Within transition-state theory on optB88-vdW//r2SCAN+rVV10, the reaction [C2H3O2]* + Mo(NMe2)4 → NMe2* + [C2H3O2]Mo(NMe2)3 (Mo(NMe2)4 = tetrakis(dimethylamido)molybdenum) at a full inhibitor layer of acetic acid (bound by AcOH + OH* → C2H3O2* + H2O; 3.4 per nm²), less one molecule per cell, on a-SiO2 with a surface OH coverage of 4.1 per nm² (1.45 nm² cell, gas at 10 Pa) (remark: not checked against measurements; from a constrained structure, not a true saddle; one patch of a glass that a learned potential made; the slab has a lower form; with estimated vibrations) is found to have a log10(net TOF / s⁻¹) at 150 °C, without competing reactions of -3.6, a log10(net TOF / s⁻¹) at 250 °C, without competing reactions of -3.9 and a log10(net TOF / s⁻¹) at 350 °C, without competing reactions of -4.0.
Within r2SCAN on r2SCAN+rVV10 geometries, a surface Hf atom (bonded to 5 O and F; 3.2 Å below the surface's top heavy atom; one of 2 alike) of amorphous HfO2 with 6.7 F per nm² (remark: one small patch, and a learned potential made the glass; the surface is metastable, as it has a lower form) is found to have a net Bader charge of the hafnium atom in the ground state of 2.65 e, a Q_Bader of Hf (final state, incl. core-hole charge) of 2.80 e and a spread of initial-state Hf 4f7/2 binding-energy shifts over like sites (maximum minus minimum) of 0.06 eV.
gaseous Te(OH) (name: hydroxotellurium) was studied in ωB97M-V without VV10//ωB97X-D3(BJ), where its electric dipole moment equals 1.36 D.
An O atom (bonded to 2 Si at 1.62 to 1.69 Å and 1 Hf at 2.40 Å; 2.5 Å from the defect's centre; 0.8 Å into the amorphous SiO2 from the interface) at an O vacancy with added F (charge +1; 0.1 Å into the amorphous HfO2 from the interface) in a stack of amorphous HfO2 on an amorphous SiO2 substrate was studied in HSE06 (remark: one small model of the interface), where its ground-state intrinsic atomic orbital (IAO) charge on the oxygen atom equals -0.89 e.
an isolated Mg⁰–Pt⁰ atom pair (lowest electronic state found, relative to the separate atoms) was studied in scalar-relativistic ωB97M-V (remark: not checked against measurements), where its E_int at R = 0.25 Å equals 8847.0 eV, its E_int at R = 0.3 Å equals 5655.0 eV, its E_int at R = 0.35 Å equals 3800.5 eV, its E_int at R = 0.4 Å equals 2655.3 eV, its E_int at R = 0.45 Å equals 1898.0 eV and its E_int at R = 0.5 Å equals 1377.8 eV.
Within r2SCAN ΔSCF, a Ga atom (with a share of the trapped electrons; neighbours O at 1.91, 1.93 and 1.94 Å; nearest metal Zn at 2.57 Å; 1.86 Å from the defect) at an O vacancy (charge 0; the missing O was bonded to 1 In, 2 Ga and 1 Zn; nearest metals Zn at 1.7 Å, Ga at 1.8 Å, Ga at 1.9 Å, In at 2.5 Å and Zn at 3.7 Å) in reduced-density amorphous InGaZnO4 (ρ = 5.24 g cm⁻³) (remark: not checked against measurements; a learned potential made the glass) is found to have a Ga 2p XPS binding energy shift vs. the mean over Ga atoms in the defect-free film of -0.40 eV.
fluorine substituting for oxygen in amorphous indium gallium zinc oxide (In:Ga:Zn = 2:1:1) (at an O site originally bonded to Zn at 1.98 Å, In at 2.07 Å, In at 2.15 Å, In at 2.28 Å) was studied in DD-PBE0 (remark: a learned potential made the glass; not checked against measurements; one site in one model), where its O vacancy filling energy relative to ½F2 (q = 0 empty, q = +1 filled, E_F at the CBM, negative if exothermic) equals -3.69 eV and its O vacancy filling energy relative to ½F2 (q = +2 empty, q = +1 filled, E_F at the CBM, negative if exothermic) equals -4.74 eV.
Within scalar-relativistic PBE0, an isolated pair of neutral Cu and Pb atoms (lowest electronic state found, relative to the separate atoms) (remark: not checked against measurements; lacks spin-orbit coupling, which matters here) is found to have an E_int at R = 1 Å of 198.7 eV, an E_int at R = 1.1 Å of 125.2 eV, an E_int at R = 1.2 Å of 78.59 eV, an E_int at R = 1.3 Å of 49.49 eV, an E_int at R = 1.4 Å of 31.16 eV and an E_int at R = 1.5 Å of 19.50 eV.
An O atom (bonded to 1 In, 1 Ga and 1 Zn; 3.07 Å from the defect) at an O vacancy holding one H (charge +1; as H on metal; the missing O was bonded to 1 In and 2 Zn; nearest metals Zn at 1.8 Å, Zn at 1.9 Å, In at 2.8 Å, Zn at 2.8 Å and Zn at 3.3 Å) in a-InGaZnO (In:Ga:Zn = 1:1:2) was studied in r2SCAN (remark: not checked against measurements; a learned potential made the glass; without the cell's charged background, about 0.2 eV higher per unit of positive charge; with the core hole its sign may differ), where its initial-state O 1s core-level binding energy shift relative to the O average in the defect-free film equals 0.34 eV and its O 1s BE shift (initial state only, same atom, defective minus pristine) equals -0.02 eV.
wurtzite Al0.67Sc0.33N alloyed with Ga at 25% of the cation sites (stress-free, one quasi-random Al20Sc16Ga12N48 cell) was studied in r2SCAN+rVV10, where its piezoelectrically stiffened longitudinal sound velocity along the c axis equals 8.05 km s⁻¹.
Within RPBE ΔSCF on r2SCAN+rVV10 geometries, a Ru atom (in C5H5Ru; bonded to 5 C, and to 3 Ir of the surface) of the adsorbed product of the step RuCp2 → Ru(C5H5)* + C5H5* on clean (111) surface of iridium (coverage 0.98 per nm²) (remark: not checked against measurements; the product may have lower forms; less sure for a transition metal in a compound) is found to have a core-level Ru 3d5/2 binding-energy shift (relative to Ru bonded to 10 C in gaseous RuCp2, after adding the adsorbate-free surface's work function) of -0.61 eV.
the reaction WO2Cl2* + SiCl3* → WO2Cl* + SiCl4* on Si-terminated tetragonal WSi2(112) was studied in RPBE//rev-vdW-DF2 (remark: a lower path, on which other bonds change too, may exist; a much lower path may exist; further bonds break past the saddle), where its activation barrier with respect to the separately adsorbed reactants equals 1.52 eV.